Computed values

According to HSE06-D3(BJ)//r2SCAN+rVV10, the reaction SiH4(g) + H* → SiH3* + H2(g) (exchange with a surface group; the molecule's Si atom gives one of its own H atoms to the leaving group, and takes the surface's) at a surface Si atom at a step's edge on H-terminated Si(001)-(2×1) with nonrebonded SB steps (4.73 nm² cell) (remark: not checked against measurements) has a ΔE_ads before reaction (negative if bound) of -0.27 eV, a reaction energy from separated reactants to separated products of -0.15 eV, a reaction energy from separated reactants to adsorbed products, before desorption of -0.20 eV and a desorption energy of the gas-phase product of 0.05 eV.